Computed values

formula; space group; case; method; remark; result
amorphous In-Ga-Zn oxide (In:Ga:Zn = 1:1:4); -; "In atom (neighbours O at 2.12, 2.15, 2.17, 2.20 and 2.25 Å; nearest metal Ga at 3.00 Å; 2.13 Å from the defect) at an O vacancy (charge +1; the missing O was bonded to 1 In, 1 Ga and 1 Zn; nearest metals Ga at 1.7 Å, In at 2.1 Å, Zn at 2.4 Å, In at 3.5 Å and In at 3.5 Å)"; LAK on r2SCAN geometries; "a learned potential made the glass; it may ionize in a larger cell; this form is never the stable one in HSE06"; "integrated s spin density within the atom's PAW sphere 0.019 electrons; α minus β p-electron population in the atom's PAW sphere 0.015 electrons; net spin of d character in the atom's projector augmented-wave sphere 0.005 electrons"
rock salt-type GaN:Ca,Zr (25% Ca, 25% Zr, relative to all cations); -; stress-free, one quasi-random Ga24Ca12Zr12N48 cell; HSE06 on r2SCAN+rVV10 geometries; this method missed its lab check; theoretical band gap (counting any defect levels) 2.69 eV
SiH3SiH2 adsorbed on the Ru(10-15) surface; -; -; optB88-vdW//rev-vdW-DF2; "the same calculation in rev-vdW-DF2 missed its lab check; an adsorbate has partly split; some starts fell apart, so it may be short-lived"; energy of formation from SiH4(g) and H2(g) -3.73 eV
CH2NCH(a) → CH2N(a) + CH(a) on the (110) face of CsCl-prototype RuSi terminated by both Ru and Si; -; -; harmonic transition-state theory on r2SCAN+rVV10//rev-vdW-DF2; the same calculation in rev-vdW-DF2 missed its lab check on barriers; "decadic logarithm of the forward rate coefficient in s⁻¹ at 200 °C 2.6; decadic logarithm of the forward rate coefficient in s⁻¹ at 300 °C 4.3; decadic logarithm of the forward rate coefficient in s⁻¹ at 400 °C 5.6; log10 kb (s⁻¹ per site, unit coverages) at 300 °C -0.9"
SiMe3(OH) adsorbed on Ir(111), with a quarter layer of O in fcc hollows (2×2); -; coverage 0.98 per nm², intact; r2SCAN+rVV10; -; "q_ads (Bader, net) 0.13 e; change in surface work function due to the adsorbate -1.09 eV"
gas-phase dissociation GaMe3(NH3) → GaMe3 + NH3; -; -; ωB97M-V//ωB97X-D3(BJ); not checked against measurements; BDE(0 K) 0.65 eV
hexagonal pentatitanium trisilicide; #193; (0001) surface, outer planes as cut: Ti2/Ti3Si3/Ti2/Ti3Si3 at depths of 0.0/1.3/2.6/3.8 Å; RPBE//rev-vdW-DF2; not checked against measurements; surface energy γ (at mid-range chemical potentials) 1.93 J m⁻²
elementary step CH2CHCHC* + * → CHCHCHC* + H* on Mo3Si(110) with Si termination; -; -; harmonic transition-state theory on rev-vdW-DF2; this method missed its lab check on barriers; "decadic logarithm of the forward rate coefficient in s⁻¹ at 200 °C 5.9; decadic logarithm of the forward rate coefficient in s⁻¹ at 300 °C 7.1; decadic logarithm of the forward rate coefficient in s⁻¹ at 400 °C 7.9; log10 kb (s⁻¹ per site, unit coverages) at 300 °C 8.3"
gaseous BiF; -; name: bismuth monofluoride; CCSD(T)//ωB97X-D3(BJ); not checked against measurements; "IE_v 8.36 eV; adiabatic ionisation potential (AIP) 8.34 eV; vertical electron affinity 1.24 eV; adiabatic electron affinity Eea 1.38 eV; VDE (anion) 1.39 eV"
HfSiO4; I41/amd; Si on Hf's site, in its lowest form at each charge; HSE06; "the supercell may bias an open shell's anisotropy; it may have changed its form; a charge isn't stable at this strain; not checked against measurements"; formation energy at -2% (001) biaxial strain relative to the unstrained crystal, charge state -1, Fermi level at the valence band maximum -133 meV
*HN(CH3)2 → *N(CH3)2 + *H on the Al/Ir-terminated IrAl(110) facet; -; -; rev-vdW-DF2; this method missed its lab check; "forward activation barrier from the adsorbed reactant 0.93 eV; transition-state energy relative to the gas-phase reactant -0.26 eV"
I-loss channel forming SeI2⁻ in DEA to gaseous SeI3; -; -; ωB97M-V//ωB97X-D3(BJ); not checked against measurements; thermochemical threshold Eth(0 K) -2.28 eV
cubic osmium monosilicide; #221; -; HSE06; not checked against measurements; "Sharvin conductance per unit area through the (001) plane 0.461 ×10¹⁵ S/m²; Sharvin conductance per unit area through the (110) plane 0.484 ×10¹⁵ S/m²; Sharvin conductance per unit area through the (111) plane 0.497 ×10¹⁵ S/m²; orientation-averaged ballistic conductance per unit area 0.483 ×10¹⁵ S/m²"
MoOCl2 adsorbed on Si-terminated hexagonal MoSi2(10-11); -; -; r2SCAN+rVV10//rev-vdW-DF2; the same calculation in rev-vdW-DF2 missed its lab check; "ΔE_ads (negative for stable adsorption) -4.38 eV; formation energy ΔEf with respect to solid molybdenum and gaseous HCl, H2O and H2 -3.42 eV"
gaseous Ir(O2CH)2⁺; -; triplet, cation of: bis(formato)iridium; PBE0-D3(BJ)//ωB97X-D3(BJ); the singlet is spin-contaminated, so the true gap is probably about twice this; singlet–triplet electronic energy gap (ES − ET) 0.25 eV
regular Al-O bond near the interface of Al2O3 on GaN(0001); -; 1.6 Å into the amorphous Al2O3 from interface 1, the Ga face, (0001), of GaN against Al2O3, total charge 0, reaction: among the atoms of Al-O + HF, a step that breaks O-Al, Al-O and O-Al and forms Ga-O, O-Al, O-Al, O-Al, Al-O and Al-F; HISS; "one path at one site in one model; not checked against measurements"; reaction energy -0.27 eV
phosphosilicate glass (PSG) with P:Si = 1:8 (Si32P4O74 model); -; one Kr atom, at one cell's bottleneck, centred 2.84 Å from the nearest atom of the undisturbed glass, closest contact Kr to O 3.00 Å, at the transition state; r2SCAN+rVV10; "the glass is a bond-switching model; bonds of the glass change; the gas only turns or shifts at the saddle; counted from a lower form of the glass"; "QTAIM charge of Kr 0.02 e; displacement of the most displaced atom of the amorphous host 1.59 angstrom; distortion energy of the glass matrix 1.26 eV"
amorphous HfO2 film surface with an areal OH density of 6.7/nm²; -; "reaction O-[C4H12NSi]* + HfCl4 → O-HfCl3* + [C4H12NSi]Cl at a full inhibitor layer of bis(dimethylamino)dimethylsilane (bound by SiMe2(NMe2)2 + H* → SiC4H12N* + C2H7N; 1.7 per nm²), 1.19 nm² cell, gas at 10 Pa"; transition-state theory on rev-vdW-DF2//r2SCAN+rVV10; "not checked against measurements; an unconfirmed saddle; one patch of a glass that a learned potential made; with estimated vibrations"; base-10 logarithm of the unimolecular rate constant from the adsorbed state in s⁻¹ at 250 °C -14.3
model SiOCH: methylated a-SiO2, 2.8 Si-CH3 nm⁻², 1.4 OH nm⁻²; -; "reaction [C4H12NSi]* + Ru(cymene)(chd) → [C4H12NSi]Ru(cymene)* + chd (Ru(cymene)(chd) = (1,3-cyclohexadiene)(p-cymene)ruthenium) at a full inhibitor layer of bis(dimethylamino)dimethylsilane (bound by SiMe2(NMe2)2 + H* → SiC4H12N* + C2H7N; 0.7 per nm²), 1.45 nm² cell"; HSE06-D3(BJ)//r2SCAN+rVV10; "not checked against measurements; from a constrained structure, not a true saddle; one patch of a glass that a learned potential made; the products lie above the transition state; the slab may have a lower form; the top may be a constrained point on the way into the layer"; ETS relative to the separated reactants 1.60 eV
Rh; Fm-3m; B step (close-packed, with a triangular microfacet) on the (111) surface, unreconstructed, one layer high, from the vicinal (775) surface with terraces 14.6 Å wide; LDA on rescaled PBEsol geometries; such dipoles came out smaller than the few measured ones; step dipole moment per repeat unit (positive when it reduces the work function) 0.188 D
loss of a single Cl ligand (Al(acac)Cl2* → Al(acac)Cl* + Cl*) on RhAl(110) with mixed Al/Rh termination; -; acac: acetylacetonate; harmonic transition-state theory on optB88-vdW//rev-vdW-DF2; the same calculation in rev-vdW-DF2 missed its lab check on barriers; "decadic logarithm of the forward rate coefficient in s⁻¹ at 200 °C 8.1; decadic logarithm of the forward rate coefficient in s⁻¹ at 300 °C 8.9; decadic logarithm of the forward rate coefficient in s⁻¹ at 400 °C 9.5; log10 kb (s⁻¹ per site, unit coverages) at 300 °C 6.7; log10 of the reactive sticking coefficient at 300 °C 0.0"
(11-22)[1-100] symmetric tilt grain boundary in hcp Hf; -; -; r2SCAN; the boundary is a wide layer; radius of the largest interstitial hole, to the nearest nucleus 2.24 angstrom
corundum (alumina); -; N_O–C_Al center, charge -1, spin 1/2, about C1 symmetry, nucleus: Al with 6 O at 1.75 to 2.12 Å, 3.15 Å from the atom with the most spin; HSE06; "this charge is never the stable one; the isotropic part lacks core polarization"; "smallest-magnitude principal value of the ²⁷Al hyperfine tensor 16.0 MHz; aluminum-27 A-tensor principal value ranked second by magnitude 16.2 MHz; ²⁷Al principal hyperfine constant Aii (largest in magnitude) 20.3 MHz"
cubic titanium nitride; #225; B step (close-packed, with a triangular microfacet) on the N-ended (111) surface, unreconstructed, one layer high, from the vicinal (331) surface with terraces 6.0 Å wide, second lowest-energy edge termination in PBEsol at midway chemical potentials, whose least coordinated atom is N with 2 neighbours, with 0.33 more N atoms per period than the crystal and its terraces would have, for the N atom with 4 neighbours within 2.53 Å; PBEsol; -; "displacement Δz from the ideal bulk site along the outward normal of the vicinal surface -0.17 angstrom; average bond length change relative to bulk -4.2 %"